First-principles data

Task: estimate the r2SCAN with HSE06 band edges result for the YH2–Ge(100) interface (remark: this method failed its lab check).
Answer: ΦBn 0.27 eV and ΦBp 0.38 eV

Task: estimate the r²SCAN result for Bi in place of Si at the interface of Y3Si5(0001) on Si(111) (1.3×10¹⁴ per cm²) (remark: a lone dopant may differ; an idealized interface; this method failed its lab check).
Answer: segregation energy from bulk Si -0.71 eV, E_seg (relative to bulk Y3Si5) 0.54 eV and partitioning energy (bulk Y3Si5 minus bulk Si) -1.25 eV

Task: estimate the r2SCAN+rVV10 result for tetragonal KN3(001) covered by bcc Cr(100) (remark: this method failed a lab check: work of separation).
Answer: W_sep 2.24 J/m²

Task: estimate the r2SCAN+rVV10 result for P4/nmm PaAs2(001) on R-3m Pt3Te4(0001).
Answer: W_sep 0.71 J/m², minimum distance across the interface d_min 2.75 Å and Φ(PaAs2) − Φ(Pt3Te4) -0.07 eV

Task: estimate the r²SCAN result for the PdSn–3C-SiC(110) interface.
Answer: interface energy 2.28 J/m²

Task: estimate the r2SCAN with HSE06 band edges result for a-HfO2 with a Zr3La metal gate (remark: a learned potential made the glass; doubtful).
Answer: ΦBp 4.595 eV

Task: estimate the r2SCAN+rVV10 result for a vertical WSi2N4/TiNBr heterostructure of monolayers (remark: unreliable, as it has next to no gap).
Answer: Eb 15.96 meV/Å², interlayer distance d 3.324 Å and interface dipole potential step -0.515 eV

Task: estimate the r2SCAN+rVV10 result for tetragonal NbPd3(001) covered by cubic NbN(100).
Answer: W_sep 3.10 J/m², minimum distance across the interface d_min 2.07 Å and Φ(NbN) − Φ(NbPd3) -1.50 eV

Task: estimate the r²SCAN result for Se in place of Ge or Si at the interface of CoSi2(001) on Si0.5Ge0.5(001) (1.62×10¹⁴ per cm²) (remark: the contact is strongly strained; a lone dopant may differ; an idealized interface; this method failed its lab check).
Answer: site energy when replacing silicon in the interior of Si0.5Ge0.5, with the main interface site taken as zero 1.50 eV, site energy when replacing germanium in the interior of Si0.5Ge0.5, with the main interface site taken as zero 1.36 eV, energy at the Si site in the seventh atomic layer of Si0.5Ge0.5 relative to the main interface site 1.46 eV, energy difference (Si site in the 3rd atomic plane of Si0.5Ge0.5 minus main interface site) 1.04 eV, relative energy when substituting for Ge in the first Si0.5Ge0.5 atomic layer (main interface site = 0) 0.36 eV and relative energy when substituting for Si in the first CoSi2 atomic layer (main interface site = 0) 0.00 eV

Task: estimate the a dielectric-dependent hybrid+SOC result for LaY0.75Al0.25O3/BaZrO3, pseudomorphic on BaZrO3(001).
Answer: valence band step from BaZrO3 to LaY0.75Al0.25O3 0.238 eV, calculated bandgap of LaY0.75Al0.25O3 6.436 eV and calculated bandgap of BaZrO3 5.163 eV

Q: What does r2SCAN+rVV10 give for orthorhombic V2MoO8(010) covered by rhombohedral Ni3S2(01-12)?
A: The minimum distance across the interface d_min is 1.87 Å and the interfacial dipole energy is -1.71 eV.

Task: estimate the r²SCAN result for the interface between a-Ga0.9Ti0.1O1.55 and GaN (remark: a learned potential made the glass).
Answer: density ρ of the insulating film 4.865 g/cm³ and ion-clamped dielectric constant of the insulator 3.555